With DFT-r2SCAN, we obtain for orthorhombic MgTi₃Zn₄ (space group Pmmm) (remark: metallic, and in good metals electrons carry most of the heat) a Pugh's ratio B/G of 2.25, a speed of sound (longitudinal) of 5.34 km s⁻¹, a transverse speed of sound of 2.82 km s⁻¹, a vm of 3.15 km s⁻¹, a Debye temp. of 375 K and a κ_min of 0.98 W/(m K). With DFT-r2SCAN, we obtain for trigonal SrZrPt₂Ga₂ (space group P3̄m1) (remark: metallic, and in good metals electrons carry most of the heat) a Pugh's ratio B/G of 2.65, a speed of sound (longitudinal) of 3.81 km s⁻¹, a transverse speed of sound of 1.91 km s⁻¹, a vm of 2.14 km s⁻¹, a Debye temp. of 232 K and a κ_min of 0.56 W/(m K). Calculations on tetragonal Tb₂MgPd₂ (space group P4/mbm) with DFT-r2SCAN yield an elastic stiffness constant C11 of 104 GPa, an elastic stiffness constant C12 of 66.5 GPa, an elastic stiffness constant C13 of 70.8 GPa, an elastic stiffness constant C33 of 111 GPa, an elastic stiffness constant C44 of 35.7 GPa and an elastic stiffness constant C66 of 34.3 GPa. Calculations on triclinic MgMn₂Sb₄O₁₂ (space group P1) with r2SCAN+U yield an elastic stiffness constant C24 of -0.3 GPa, an elastic stiffness constant C25 of -15.8 GPa, an elastic stiffness constant C26 of 13.8 GPa, an elastic stiffness constant C34 of -3.1 GPa, an elastic stiffness constant C35 of -48.8 GPa and an elastic stiffness constant C36 of 3.9 GPa.